First-principles data

Ruddlesden-Popper Sr5Ti4O13 with 1 Ca for Sr in 2 formula units, stress-free, space group P1, the ideal Ruddlesden-Popper cell's axes a ≤ b; PBEsol (remark: not checked against measurements; includes local shifts around the defects); average polar displacement of Ti along a 0.009 Å; avg. Ti polar shift ∥ b 0.016 Å; site-averaged Ti polar displacement δc 0.001 Å
perovskite BaTiO3 with 4 K on the Ba site and 4 Ta on the Ti site in 8 formula units, Cc (No. 9), one stress-free SQS cell, pseudocubic setting with a ≤ b ≤ c; PBEsol (remark: not checked against measurements; includes local shifts around the defects); average polar displacement of Ti along a 0.037 Å; avg. Ti polar shift ∥ b 0.114 Å; site-averaged Ti polar displacement δc 0.114 Å